Sr2Pd4BiSb3 (space group P-4m2) | r2SCAN meta-GGA | electrons per atom (filled shells, Pd 4d): 9.4 | band centre from the Fermi level (filled shells, Pd 4d): -3.20 eV | electrons per atom (filled shells, Bi 6s): 1.8 | band centre from the Fermi level (filled shells, Bi 6s): -11.12 eV | electrons per atom (filled shells, Bi 6p): 3.4 | band centre from the Fermi level (filled shells, Bi 6p): -3.37 eV
Ti8GaSi2 (space group C2/m) | r2SCAN meta-GGA | states at the Fermi level: 0.60 per eV per atom